Simulation summary

wurtzite AlN (P63mc), Mg on Al's site next to a vacancy of Al, net spin 2 μB at charge 0 and 3 μB at charge -1 by r2SCAN meta-GGA (remark: the spin is unsure; may be a broken-symmetry spin state) -> ΔQ (0/-1) 0.81 amu^½ Å, largest shift in atomic position between the relaxed 0 and -1 charge states 0.07 angstrom
4H-SiC (P63mc), B on C's site next to Mg on Si's site, on the hexagonal site of Si and the quasi-cubic site of C, net spin 1 μB at charge 0 and 0 μB at charge -1 by DD-r²SCAN (remark: one charge is never the lowest (negative U)) -> ΔQ (0/-1) 0.80 amu^½ Å, largest shift in atomic position between the relaxed 0 and -1 charge states 0.08 angstrom
alpha-Al2O3 (#167), interstitial Fe atom, net spin 2 μB at charge +4 and 1 μB at charge +3 by HISS (remark: an unsure charge correction) -> ΔQ (+4/+3) 1.01 amu^½ Å, largest shift in atomic position between the relaxed +4 and +3 charge states 0.07 angstrom
Zn_Al defect near the interface between amorphous Al2O3 and the amorphous In3GaZn2O8 beneath it, 0.3 Å into the amorphous In3GaZn2O8 from interface 1, at a site bonded to 5 O by HSE06 hybrid DFT (remark: one site in one model; involves a charge at which the stack's own anions bond to each other; not converged with the cell's size; this method missed its lab check; includes rebonding) -> ΔQ (+1/-1) 16.7 amu^½ Å
HfZrO4 (Pc), Ag on Hf's site, net spin 0 μB at charge -1 and 1 μB at charge -2 by HISS -> ΔQ (-1/-2) 2.06 amu^½ Å, largest shift in atomic position between the relaxed -1 and -2 charge states 0.16 angstrom
diamond (C), substitutional Cl atom, net spin 2 μB at charge -1 and 1 μB at charge -2 by HISS -> ΔQ (-1/-2) 0.56 amu^½ Å, largest shift in atomic position between the relaxed -1 and -2 charge states 0.07 angstrom
monoclinic ZrO2 (P21/c), N on O's site, on the O site with 3 Zr neighbours at a mean 2.09 Å, net spin 1 μB at charge +2 and 0 μB at charge +1, in a metastable form at charge +1 by DD-r²SCAN (remark: it has rearranged away from the named sites; one charge is never the lowest (negative U)) -> ΔQ (+2/+1) 4.09 amu^½ Å, largest shift in atomic position between the relaxed +2 and +1 charge states 0.49 angstrom
HfSiO4/Si(001) interface with a nearby oxygen vacancy, 2.9 Å into the amorphous HfSiO4 from interface 2, the lower (001) face of Si against HfSiO4, at a site bonded to 3 Hf by HSE06 hybrid DFT (remark: one site in one model; a metastable level; includes a wider rearrangement of the stack; the carrier is trapped on other atoms nearby; not converged with the cell's size; a lower structure may be missing; this method missed its lab check; includes rebonding) -> ΔQ (+2/+1) 9.2 amu^½ Å
rutile GeO2 (P42/mnm), Hg on Ge's site, net spin 1 μB at charge -1 and 0 μB at charge -2 by HISS -> ΔQ (-1/-2) 1.21 amu^½ Å, largest shift in atomic position between the relaxed -1 and -2 charge states 0.11 angstrom
beta-Si3N4 (#176), Mg substituting for Si paired with Hf substituting for Si, net spin 0 μB at charge 0 and 1 μB at charge -1 by DD-r²SCAN -> ΔQ (0/-1) 4.40 amu^½ Å, largest shift in atomic position between the relaxed 0 and -1 charge states 0.87 angstrom
InGaZnO4 (#10), Zn-on-Ga antisite defect paired with Sn substituting for Ga, with its cations ordered, net spin 1 μB at charge +1 and 0 μB at charge 0 by r2SCAN meta-GGA (remark: one charge would lose its carrier to a band; depends on the cell's size) -> ΔQ (+1/0) 0.67 amu^½ Å, largest shift in atomic position between the relaxed +1 and 0 charge states 0.04 angstrom
vacant C site near the interface of SiO2 on 4H-SiC(11-20), 6.9 Å into the 4H-SiC from interface 1, at a site bonded to 4 Si by HSE06 hybrid DFT (remark: one site in one model; this method missed its lab check; includes rebonding) -> ΔQ (0/-2) 6.5 amu^½ Å
baddeleyite-type HfO2, O-site vacancy paired with S substituting for O, on the O site with 3 Hf neighbours at a mean 2.08 Å and the O site with 3 Hf neighbours at a mean 2.08 Å, net spin 1 μB at charge +1 and 0 μB at charge 0, in a metastable form at charge 0 by r2SCAN meta-GGA -> ΔQ (+1/0) 3.18 amu^½ Å, largest shift in atomic position between the relaxed +1 and 0 charge states 0.14 angstrom
zinc-blende AlAs (F-43m), Al on As's site, net spin 1 μB at charge -1 and 0 μB at charge -2 by DD-r²SCAN -> ΔQ (-1/-2) 2.50 amu^½ Å, largest shift in atomic position between the relaxed -1 and -2 charge states 0.14 angstrom
zinc-blende GaAs (#216), As-site vacancy paired with O substituting for As, net spin 0 μB at charge +2 and 1 μB at charge +1, in a metastable form at charge +2 by DD-r²SCAN (remark: one charge is never the lowest (negative U)) -> ΔQ (+2/+1) 7.53 amu^½ Å, largest shift in atomic position between the relaxed +2 and +1 charge states 0.62 angstrom
tetragonal rutile SnO2, Al substituting for Sn, net spin 2 μB at charge +1 and 1 μB at charge 0 by DD-r²SCAN -> ΔQ (+1/0) 3.22 amu^½ Å, largest shift in atomic position between the relaxed +1 and 0 charge states 0.19 angstrom